With LDA on r2SCAN+rVV10 geometries, we obtain for a free-standing (110) film of 6 cation layers cut from rutile (P42/mnm) TiO2 (2×1 cell, bare, doped with 1 Sr for Ti and 1 O vacancy per 38 Å² cell, dopants in the second cation layer) (remark: not checked against measurements) a solution energy (taking up rock-salt SrO and giving off rutile TiO2) of 0.693 eV per Sr and a vacuum-level step change ΔΔE_vac (doped minus undoped, dopant side minus opposite side) of 0.32 eV. With r2SCAN+rVV10, we obtain for an unsupported 6-cation-layer ZrO$_2$ (001) slab cleaved from the monoclinic P21/c phase (2×1 cell, bare, doped with 1 Sr for Zr and 1 O vacancy per 54 Å² cell, dopants in the second cation layer) (remark: not checked against measurements) a solution energy with chemical potentials set by B1 SrO and m-ZrO$_2$ of 0.349 eV per Sr and a vacuum-level step change ΔΔE_vac (doped minus undoped, dopant side minus opposite side) of -1.02 eV.